Simulation summary

[r2SCAN+U+rVV10] CsNa₂TiCl₆ (space group P1, No. 1): nearest neighbours (Ti–Cl) = 2.44 Å, nearest neighbours (Na–Cl) = 2.71 Å, nearest neighbours (Cs–Cl) = 3.27 Å
[DFT-r2SCAN] PtGe (space group C2/m): nearest neighbours (Pt–Ge) = 2.47 Å